Simulation summary

1. Al₆C₃N₂ (R-3m), substitutional Ti on the Al site (next to 1 N), 1 of 24 replaced: r²SCAN (remark: doubtful: the moment doesn't fit the electron count, so bands are partly filled on this k-mesh) net magnetic moment of the simulation cell (spin only) 1.25 μB, largest local magnetic moment (spin contribution) 0.608 μB
2. Fe₂HfGe (Fm-3m), neutral Fe-site vacancy, supercell of 32 atoms: GGA-PBEsol (remark: doubtful) net magnetic moment of the simulation cell (spin only) 0.213 μB, largest local magnetic moment (spin contribution) 0.055 μB
3. TiSn₂O₄ (P4₂/mbc), substitutional Ga on the Sn site, 1 of 8 replaced: WC net magnetic moment of the simulation cell (spin only) 1 μB, largest local magnetic moment (spin contribution) 0.469 μB
4. Al₃Ga₅As₄Sb₄ (Cm), substitutional Sn on the Sb site (site 1 of 4), 1 of 8 replaced: PBEsol+D3(BJ) (remark: doubtful) net magnetic moment of the simulation cell (spin only) 0.060 μB, largest local magnetic moment (spin contribution) 0.006 μB
5. Ca3MoO6 (R-3), P substituting for O (site 1 of 2), 1 in 24: GGA-PBEsol net magnetic moment of the simulation cell (spin only) 1 μB, largest local magnetic moment (spin contribution) 0.449 μB
6. InNiZrLi (F-43m), neutral antisite Ni on the In sublattice, supercell of 32 atoms: GGA-PBEsol (remark: doubtful: the moment doesn't fit the electron count, so bands are partly filled on this k-mesh) net magnetic moment of the simulation cell (spin only) 1.742 μB, largest local magnetic moment (spin contribution) 0.625 μB
7. chalcopyrite InCuTe₂, substitutional Zr on the In site, 1 of 10 replaced: DD-PBE0 net magnetic moment of the simulation cell (spin only) 1 μB, largest local magnetic moment (spin contribution) 0.030 μB
8. TiSiC₂ (P-4m2), substitutional B on the C site, 1 of 16 replaced: DFT-LDA net magnetic moment of the simulation cell (spin only) 1 μB, largest local magnetic moment (spin contribution) 0.484 μB
9. Al₆GaP₂As₅ (R3m), substitutional Si on the Al site (site 6 of 6), 1 of 18 replaced: r²SCAN+D3(BJ)-ATM (remark: doubtful) net magnetic moment of the simulation cell (spin only) 0.375 μB, largest local magnetic moment (spin contribution) 0.066 μB
10. trirutile VTa₂O₆, substitutional Si on the O site (site 1 of 2), 1 of 24 replaced: GGA-PBEsol (remark: not the ground state; doubtful: the moment doesn't fit the electron count, so bands are partly filled on this k-mesh) net magnetic moment of the simulation cell (spin only) 9.605 μB, largest local magnetic moment (spin contribution) 1.976 μB
11. Mn2InTaO6 (R3), Pb substituting for In, 1 in 4: vdW-DF-C09 net magnetic moment of the simulation cell (spin only) 1 μB, largest local magnetic moment (spin contribution) 4.453 μB
12. ZnGeO3 (Pnma), Ru substituting for Ge, 1 in 8: r²SCAN net magnetic moment of the simulation cell (spin only) 2 μB